DFT results

Crystal, Symmetry, Case, Method, Remark, Magnetic moment per atom [μB/atom]
tetragonal MnZn2CoSe4, P-42m, [001] axis strained uniaxially by +0.75%, TM, -, 1.00
orthorhombic Cr2MoFe6Si3, Immm, -, DFT-PBEsol, -, 0.48
rhombohedral Ti2AgAl3, R-3m, -, TM, -, 0.17
cubic Cd3Nd, Fm-3m, -, DFT-HSE06, "not the ground state; doubtful: the run may have ended in a false, metastable or unconverged electronic or spin state", 0.98
YCo3NiSn, P2/m, -, DFT-HSE06, -, 1.11
cubic Zr3FeO, Pm-3m, -, rSCAN, not the ground state, 0.50
monoclinic CrCuTe4, P2/m, -, DFT-PBEsol, -, 0.42
triclinic LiRuCl6, P-1, -, DFT (LDA), -, 0.00
Ni5Cu, P4/mmm, -, DFT-PBEsol, -, 0.47
rhombohedral Fe2Mn2Al, R-3m, -, DFT-PBEsol, -, 0.78
ZrRu2N3, P4/mmm, -, DFT-HSE06, -, 0.23
monoclinic NiAl2S4, C2/m, lattice fixed to that of NiGa2S4, PBEsol+U+SOC, -, 0.00